Simulation summary

With HSE06 + spin-orbit coupling, we obtain for electrons in Mg3BiN (Pm-3m) a (S²σ/τ)_max at room temperature of 7.7 ×10¹⁰ W/(m K² s), a (S²σ/τ)_max at T = 600 K of 28 ×10¹⁰ W/(m K² s) and a (S²σ/τ)_max at T = 900 K of 58 ×10¹⁰ W/(m K² s).

Calculations on holes in In2SiS3 (P-1) with HSE06 + spin-orbit coupling yield a peak thermoelectric power factor per relaxation time at room temperature for a thermopower magnitude of 100 μV/K or more of 10 ×10¹⁰ W/(m K² s).

With r2SCAN + spin-orbit coupling, we obtain for holes in Na2Pd(SeO4)2 (P-1) (remark: The holes are so heavy that they may hop rather than move in bands, which the calculation assumes) a (S²σ/τ)_max at room temperature of 3.0 ×10¹⁰ W/(m K² s), a (S²σ/τ)_max at T = 600 K of 1.9 ×10¹⁰ W/(m K² s) and a (S²σ/τ)_max at T = 900 K of 1.6 ×10¹⁰ W/(m K² s).

Calculations on holes in NiPt2Se6 (C2/m) with HSE06 + spin-orbit coupling yield a (S²σ/τ)_max at room temperature of 7.3 ×10¹⁰ W/(m K² s), a (S²σ/τ)_max at T = 600 K of 12 ×10¹⁰ W/(m K² s) and a (S²σ/τ)_max at T = 900 K of 16 ×10¹⁰ W/(m K² s).

Calculations on electrons in Li8TaNb7O24 (R3) with HSE06 + spin-orbit coupling yield a (S²σ/τ)_max at room temperature of 25 ×10¹⁰ W/(m K² s), a (S²σ/τ)_max at T = 600 K of 44 ×10¹⁰ W/(m K² s) and a (S²σ/τ)_max at T = 900 K of 47 ×10¹⁰ W/(m K² s).

With HSE06 + spin-orbit coupling, we obtain for electrons in Ca10(PO4)6Se (P-3) a (S²σ/τ)_max at room temperature of 3.8 ×10¹⁰ W/(m K² s), a (S²σ/τ)_max at T = 600 K of 10 ×10¹⁰ W/(m K² s) and a (S²σ/τ)_max at T = 900 K of 15 ×10¹⁰ W/(m K² s).

Calculations on electron transport in BaBiO2I (Cmcm) with r2SCAN + spin-orbit coupling yield a (S²σ/τ)_max at room temperature of 10 ×10¹⁰ W/(m K² s), a (S²σ/τ)_max at T = 600 K of 21 ×10¹⁰ W/(m K² s) and a (S²σ/τ)_max at T = 900 K of 30 ×10¹⁰ W/(m K² s).

Calculations on electron transport in ordered Ga0.875Al0.125As (F-43m) with HSE06 + spin-orbit coupling yield a peak thermoelectric power factor per relaxation time at room temperature for a thermopower magnitude of 100 μV/K or more of 1.1 ×10¹⁰ W/(m K² s) and a peak thermoelectric power factor per relaxation time at 600 K for a thermopower magnitude of 100 μV/K or more of 27 ×10¹⁰ W/(m K² s).

With r2SCAN + spin-orbit coupling, we obtain for p-type carriers in CuCd2GaS4 (Cm) (remark: The undoped crystal's own electrons and holes change the coefficient by 10 μV/K or more up to 10¹⁸ per cm³ at 300 K, up to 10¹⁹ at 600 K and up to 10²⁰ at 900 K, and the second set's often at heavier doping and lower temperature too. Those values, of which some even have their sign reversed, hang on the gap, and on giving electrons and holes the same relaxation time. r2SCAN usually makes a gap too narrow. HSE06 gives these bands a gap of 1.13 eV) a (S²σ/τ)_max at room temperature of 11 ×10¹⁰ W/(m K² s), a (S²σ/τ)_max at T = 600 K of 21 ×10¹⁰ W/(m K² s) and a (S²σ/τ)_max at T = 900 K of 30 ×10¹⁰ W/(m K² s).

With HSE06 + spin-orbit coupling, we obtain for electron transport in vacancy-ordered double perovskite Cs2SnCl6 a (S²σ/τ)_max at room temperature of 2.9 ×10¹⁰ W/(m K² s), a (S²σ/τ)_max at T = 600 K of 7.9 ×10¹⁰ W/(m K² s) and a (S²σ/τ)_max at T = 900 K of 13 ×10¹⁰ W/(m K² s).

Calculations on electrons in SrCuSeF (P4/nmm) with r2SCAN + spin-orbit coupling yield a (S²σ/τ)_max at room temperature of 2.2 ×10¹⁰ W/(m K² s), a (S²σ/τ)_max at T = 600 K of 5.9 ×10¹⁰ W/(m K² s) and a (S²σ/τ)_max at T = 900 K of 10 ×10¹⁰ W/(m K² s).

Calculations on p-type carriers in ordered ZnSn0.5Ge0.5As2 (I-4) with HSE06 + spin-orbit coupling yield a (S²σ/τ)_max at room temperature of 7.9 ×10¹⁰ W/(m K² s), a (S²σ/τ)_max at T = 600 K of 29 ×10¹⁰ W/(m K² s) and a (S²σ/τ)_max at T = 900 K of 56 ×10¹⁰ W/(m K² s).

Calculations on electron transport in Ba5Nb4O15 (P-3m1) with r2SCAN + spin-orbit coupling yield a (S²σ/τ)_max at room temperature of 15 ×10¹⁰ W/(m K² s), a (S²σ/τ)_max at T = 600 K of 33 ×10¹⁰ W/(m K² s) and a (S²σ/τ)_max at T = 900 K of 46 ×10¹⁰ W/(m K² s).

Calculations on electron transport in In2S3 (Cmc21) with r2SCAN + spin-orbit coupling yield a (S²σ/τ)_max at room temperature of 1.7 ×10¹⁰ W/(m K² s), a (S²σ/τ)_max at T = 600 K of 4.5 ×10¹⁰ W/(m K² s) and a (S²σ/τ)_max at T = 900 K of 7.4 ×10¹⁰ W/(m K² s).

Calculations on p-type carriers in KSb2(PO4)(SO4)2 (P-1) with r2SCAN + spin-orbit coupling (remark: The holes are so heavy that they may hop rather than move in bands, which the calculation assumes) yield a (S²σ/τ)_max at room temperature of 8.3 ×10¹⁰ W/(m K² s), a (S²σ/τ)_max at T = 600 K of 9.1 ×10¹⁰ W/(m K² s) and a (S²σ/τ)_max at T = 900 K of 9.8 ×10¹⁰ W/(m K² s).

With HSE06 + spin-orbit coupling, we obtain for electron transport in BeZnSn2As4 (I-42m) a (S²σ/τ)_max at room temperature of 4.2 ×10¹⁰ W/(m K² s), a (S²σ/τ)_max at T = 600 K of 16 ×10¹⁰ W/(m K² s) and a (S²σ/τ)_max at T = 900 K of 32 ×10¹⁰ W/(m K² s).

Calculations on holes in BiMg2InO6 (R3) with r2SCAN + spin-orbit coupling yield a (S²σ/τ)_max at room temperature of 27 ×10¹⁰ W/(m K² s), a (S²σ/τ)_max at T = 600 K of 32 ×10¹⁰ W/(m K² s) and a (S²σ/τ)_max at T = 900 K of 31 ×10¹⁰ W/(m K² s).

Calculations on holes in As2SO6 (P21212) with HSE06 + spin-orbit coupling yield a (S²σ/τ)_max at room temperature of 5.5 ×10¹⁰ W/(m K² s), a (S²σ/τ)_max at T = 600 K of 16 ×10¹⁰ W/(m K² s) and a (S²σ/τ)_max at T = 900 K of 25 ×10¹⁰ W/(m K² s).

Calculations on p-type carriers in SrMg2WN4 (Pmn21) with r2SCAN + spin-orbit coupling yield a (S²σ/τ)_max at room temperature of 21 ×10¹⁰ W/(m K² s), a (S²σ/τ)_max at T = 600 K of 38 ×10¹⁰ W/(m K² s) and a (S²σ/τ)_max at T = 900 K of 42 ×10¹⁰ W/(m K² s).

With HSE06 + spin-orbit coupling, we obtain for p-type carriers in ordered BeGe0.5Si0.5As2 (I-4) a peak thermoelectric power factor per relaxation time at room temperature for a thermopower magnitude of 100 μV/K or more of 6.9 ×10¹⁰ W/(m K² s), a peak thermoelectric power factor per relaxation time at 600 K for a thermopower magnitude of 100 μV/K or more of 28 ×10¹⁰ W/(m K² s) and a peak thermoelectric power factor per relaxation time at 900 K for a thermopower magnitude of 100 μV/K or more of 58 ×10¹⁰ W/(m K² s).

Calculations on electrons in beta-Ag2Te (P21/c) with r2SCAN + spin-orbit coupling (remark: The undoped crystal's own electrons and holes change the coefficient by 10 μV/K or more up to 10¹⁹ per cm³ at 300 K, up to 10¹⁹ at 600 K and up to 10²⁰ at 900 K, and the second set's often at heavier doping and lower temperature too. Those values, of which some even have their sign reversed, hang on the overlap, and on giving electrons and holes the same relaxation time. r2SCAN can close a real gap. HSE06 gives these bands a gap of 0.03 eV) yield a (S²σ/τ)_max at room temperature of 0.99 ×10¹⁰ W/(m K² s), a (S²σ/τ)_max at T = 600 K of 3.3 ×10¹⁰ W/(m K² s) and a (S²σ/τ)_max at T = 900 K of 9.2 ×10¹⁰ W/(m K² s).

Calculations on p-type carriers in MgAl2SiN4 (I-42m) with r2SCAN + spin-orbit coupling yield a (S²σ/τ)_max at room temperature of 35 ×10¹⁰ W/(m K² s), a (S²σ/τ)_max at T = 600 K of 47 ×10¹⁰ W/(m K² s) and a (S²σ/τ)_max at T = 900 K of 51 ×10¹⁰ W/(m K² s).

With r2SCAN + spin-orbit coupling, we obtain for p-type carriers in NbNiAs (Pnma) (remark: The undoped crystal's own electrons and holes change the coefficient by 10 μV/K or more up to 10²¹ per cm³ at 300 K, up to 10²¹ at 600 K and up to 10²¹ at 900 K, and the second set's often at heavier doping and lower temperature too. Those values, of which some even have their sign reversed, hang on the overlap, and on giving electrons and holes the same relaxation time. r2SCAN can close a real gap. HSE06 gives these bands no gap) a (S²σ/τ)_max at room temperature of 9.8 ×10¹⁰ W/(m K² s), a (S²σ/τ)_max at T = 600 K of 15 ×10¹⁰ W/(m K² s) and a (S²σ/τ)_max at T = 900 K of 7.0 ×10¹⁰ W/(m K² s).

With r2SCAN + spin-orbit coupling, we obtain for p-type carriers in ZnAl4O7 (C2/c) (remark: The holes are so heavy that they may hop rather than move in bands, which the calculation assumes) a (S²σ/τ)_max at room temperature of 6.4 ×10¹⁰ W/(m K² s), a (S²σ/τ)_max at T = 600 K of 6.7 ×10¹⁰ W/(m K² s) and a (S²σ/τ)_max at T = 900 K of 6.5 ×10¹⁰ W/(m K² s).